Q: What does LAK on r²SCAN geometries give for a Zn atom (bonded to 4 O at 1.89 to 2.01 Å) (the higher in coupling of 2 such) in amorphous form of InGaZnO₄ (undefected host, quenched structure no. 6) (remark: such values missed their lab check; a learned potential made the glass)?
A: The zinc-67 quadrupolar coupling C_Q is 29.3 MHz.